Simulation summary

LiSrAlF6 (P-31c) / r2SCAN shifted to the HSE06 gap / photon energy hν at the 1 per micron onset of direct absorption: 9.99 eV / calculated onset–gap separation (E$_{onset}$ − E$_{gap}$): 0.25 eV / photon energy hν at the 10 per micron onset of direct absorption: 10.44 eV / coefficient of direct absorption for 589 nm light: 0.00 per μm / limiting efficiency of a 0.5-micrometre-thick solar cell based on the direct absorption spectrum: 0.0 %